formula  symmetry  theory  ΔHf [eV atom⁻¹]  experiment
ZnFe2O4 (zinc ferrite)  P2_1/m  r2SCAN+U  -1.63  ZnFe2O4 (franklinite, Fd-3m): formation enthalpy = -1188.1 kJ/mol, or -1.7591 eV/atom (298.15 K)